Rb2TeBrCl3I2 (space group Cm); r2SCAN; mass density: 3.681 g/cc; nearest-neighbor distance averaged over all atoms: 2.853 angstrom; length of lattice vector a: 10.75 angstrom; unit-cell edge length b: 11.14 angstrom; c: 7.696 angstrom; conventional unit cell angle β: 133.7 degrees